When the etch step (*Si)(*SiH)2SiH + HF(g) + H2O(g) → (*Si)(*SiH)SiHF + *SiH2 + H2O(g) (HF breaking the Si-Si chain bond, with H2O as the proton's relay) on Si(110) surface with each topmost Si atom bonded to one H atom (1.25 nm² supercell) is calculated with r²SCAN+rVV10, the product Si-F bond length (new bond) is 1.62 Å and the product Si-H bond length (new bond) is 1.48 Å.